Simulation summary

Ba3V2O7 (space group I4/mmm) by PBEsol+DMFT -> maximum dynamically screened moment of a d shell in the paramagnetic state 0.572 μB, instantaneous d-shell moment (maximum over sites) 1.595 μB, quasiparticle mass enhancement 1/Z 1.836
Pd2Au2Al (space group I4/mmm) by PBEsol+DMFT -> maximum dynamically screened moment of a d shell in the paramagnetic state 0.008 μB, instantaneous d-shell moment (maximum over sites) 0.663 μB, quasiparticle mass enhancement 1/Z 1.009
NbCo2NiSi5 (space group P3m1) by PBEsol+DMFT -> maximum dynamically screened moment of a d shell in the paramagnetic state 0.038 μB, instantaneous d-shell moment (maximum over sites) 1.722 μB, quasiparticle mass enhancement 1/Z 1.092
Mn3Al3SiGe2 (space group Aem2) by PBEsol+DMFT -> maximum dynamically screened moment of a d shell in the paramagnetic state 0.101 μB, instantaneous d-shell moment (maximum over sites) 1.809 μB
Mg2Fe3Al (space group R-3m) by PBEsol+DMFT -> maximum dynamically screened moment of a d shell in the paramagnetic state 1.462 μB, instantaneous d-shell moment (maximum over sites) 2.155 μB, quasiparticle mass enhancement 1/Z 3.575
Er3Co2Zn (space group P4/mmm) by PBEsol+DMFT -> maximum dynamically screened moment of a d shell in the paramagnetic state 0.354 μB, instantaneous d-shell moment (maximum over sites) 1.475 μB, quasiparticle mass enhancement 1/Z 1.625
α-Sr2VO4, +1.5% biaxial strain in the (001) plane by PBEsol+DMFT -> maximum dynamically screened moment of a d shell in the paramagnetic state 0.726 μB, instantaneous d-shell moment (maximum over sites) 1.574 μB, quasiparticle mass enhancement 1/Z 2.220
V3ZrS3Se5 (space group Cm), on the lattice of Hf3ZrS3Se5 by PBEsol+DMFT -> maximum dynamically screened moment of a d shell in the paramagnetic state 1.287 μB, instantaneous d-shell moment (maximum over sites) 2.078 μB, quasiparticle mass enhancement 1/Z 2.267
MnAl2HfO6 (space group R3) by PBEsol+DMFT (remark: not the ground state) -> maximum dynamically screened moment of a d shell in the paramagnetic state 4.849 μB, instantaneous d-shell moment (maximum over sites) 4.864 μB
CdCu2ZnO4 (space group Pmmm) by PBEsol+DMFT -> maximum dynamically screened moment of a d shell in the paramagnetic state 0.841 μB, instantaneous d-shell moment (maximum over sites) 0.939 μB
Ni5GaP (space group P4/mmm), -2% biaxial strain in the (100) plane by PBEsol+DMFT -> maximum dynamically screened moment of a d shell in the paramagnetic state 0.035 μB, instantaneous d-shell moment (maximum over sites) 0.990 μB, quasiparticle mass enhancement 1/Z 1.314
Ru3RhCo3 (space group R3m) by PBEsol+DMFT -> maximum dynamically screened moment of a d shell in the paramagnetic state 0.659 μB, instantaneous d-shell moment (maximum over sites) 1.621 μB, quasiparticle mass enhancement 1/Z 1.683
CrIrTe (space group Cmcm), at 6 GPa by PBEsol+DMFT -> maximum dynamically screened moment of a d shell in the paramagnetic state 0.224 μB, instantaneous d-shell moment (maximum over sites) 1.989 μB, quasiparticle mass enhancement 1/Z 1.232
V3Cu (space group Cmmm) by PBEsol+DMFT -> maximum dynamically screened moment of a d shell in the paramagnetic state 0.243 μB, instantaneous d-shell moment (maximum over sites) 1.919 μB, quasiparticle mass enhancement 1/Z 1.276
Mn3Cu2Cd3 (space group Immm) by PBEsol+DMFT -> maximum dynamically screened moment of a d shell in the paramagnetic state 3.709 μB, instantaneous d-shell moment (maximum over sites) 3.795 μB
LaCuSe3 (space group R-3c) by PBEsol+DMFT -> maximum dynamically screened moment of a d shell in the paramagnetic state 0.007 μB, instantaneous d-shell moment (maximum over sites) 0.320 μB, quasiparticle mass enhancement 1/Z 1.001
Mn2ZnAu3 (space group Cmmm) by PBEsol+DMFT -> maximum dynamically screened moment of a d shell in the paramagnetic state 3.767 μB, instantaneous d-shell moment (maximum over sites) 3.861 μB
Cu2TeSe6 (space group P-31m), on the lattice of Pd2TeSe6 by PBEsol+DMFT -> maximum dynamically screened moment of a d shell in the paramagnetic state 0.021 μB, instantaneous d-shell moment (maximum over sites) 0.474 μB, quasiparticle mass enhancement 1/Z 1.007
TaMnRu6 (space group P4/mmm) by PBEsol+DMFT -> maximum dynamically screened moment of a d shell in the paramagnetic state 1.722 μB, instantaneous d-shell moment (maximum over sites) 2.693 μB, quasiparticle mass enhancement 1/Z 1.718
NiRu3Co2 (space group Amm2) by PBEsol+DMFT -> maximum dynamically screened moment of a d shell in the paramagnetic state 0.625 μB, instantaneous d-shell moment (maximum over sites) 1.610 μB, quasiparticle mass enhancement 1/Z 1.665
Mn7Ru (space group I4/mmm) by PBEsol+DMFT -> maximum dynamically screened moment of a d shell in the paramagnetic state 1.153 μB, instantaneous d-shell moment (maximum over sites) 2.348 μB, quasiparticle mass enhancement 1/Z 2.026
Ba3Nb2TiO9 (space group P-3m1) by PBEsol+DMFT -> maximum dynamically screened moment of a d shell in the paramagnetic state 0.202 μB, instantaneous d-shell moment (maximum over sites) 1.458 μB, quasiparticle mass enhancement 1/Z 1.247
LuCr4C4 (space group I4/m) by PBEsol+DMFT -> maximum dynamically screened moment of a d shell in the paramagnetic state 0.282 μB, instantaneous d-shell moment (maximum over sites) 1.866 μB, quasiparticle mass enhancement 1/Z 1.277
RuFeCoGa (space group P-42m) by PBEsol+DMFT -> maximum dynamically screened moment of a d shell in the paramagnetic state 2.574 μB, instantaneous d-shell moment (maximum over sites) 2.796 μB